Simulation summary

Formula, Symmetry, System, Theory, Remark, Formation energy E_f [eV]
RhCu2Al3, "P-3m1, No. 164", "neutral aluminum vacancy (V_Al) (8-fold site), 36-atom supercell, referenced to the pure elements", hybrid DFT (HSE06), doubtful: it includes the strain energy of another functional's geometry, 1.7
Pt3Sn4, R-3m, "neutral Sn vacancy (7-fold site), 28-atom cell, Sn-rich", DFT (r2SCAN), -, 1.1
Fe2Ni7, "P-31m, No. 162", "neutral iron vacancy (V_Fe), 27-atom supercell, Ni-rich conditions", hybrid DFT (HSE06), doubtful: it includes the strain energy of another functional's geometry, 0.5
NaSrVF6, "P312, No. 149", "neutral fluorine interstitial (F_i), 27-atom supercell, referenced to the pure elements", DFT (r2SCAN), -, -2.3
La2Ir3Ga, R-3m, "neutral La vacancy, 24-atom cell, from the pure elements", r²SCAN+rVV10, -, 2.6
MnO2, Pnnm, "neutral O interstitial, 24-atom cell, O-rich", hybrid DFT (HSE06), doubtful: it includes the strain energy of another functional's geometry, 4.0
KAuHgS2, "P-1, No. 2", "neutral interstitial argon (Ar_i), 30-atom supercell, referenced to the pure elements", PBEsol+D3(BJ), doubtful: it includes the strain energy of another functional's geometry, 1.1
HfZr3Sb2As2, P3m1, "neutral Sb interstitial, 32-atom cell, from the pure elements", DFT (PBEsol), -, 4.0
Ca4Pd2N, I4/mmm, "neutral N interstitial, 35-atom cell, from the pure elements", hybrid DFT (HSE06), doubtful: it includes the strain energy of another functional's geometry, 0.3
Hf3TaN4, Pmm2, "neutral C interstitial, 32-atom cell, from the pure elements", hybrid DFT (HSE06), doubtful: it includes the strain energy of another functional's geometry, 4.0
SrAg4In8, C2/m, "neutral In interstitial, 26-atom cell, from the pure elements", hybrid DFT (HSE06), doubtful: it includes the strain energy of another functional's geometry, 2.3
ordered In1.5Ga1.5S4, "Imm2, No. 44", "neutral gallium vacancy (V_Ga) (6-fold site), 28-atom supercell, referenced to the pure elements", DFT (PBEsol), -, 0.2
SrMg2PtGe, "I4mm, No. 107", "neutral germanium vacancy (V_Ge), 25-atom supercell, referenced to the pure elements", PET-OMat-S (machine-learned potential), -, 1.4
HfPd14Ag, "P4/mmm, No. 123", "neutral palladium vacancy (V_Pd) (site 2 of 5), 32-atom supercell, referenced to the pure elements", optB86b-vdW, doubtful: it includes the strain energy of another functional's geometry, 1.3
BaAu3Ga2, P6/mmm, "neutral Ba vacancy, 36-atom cell, from the pure elements", DFT (PBEsol), -, 2.4
Sr2RuRhSi2, P-4m2, "neutral Si vacancy, 24-atom cell, from the pure elements", hybrid DFT (HSE06), doubtful: it includes the strain energy of another functional's geometry, 3.4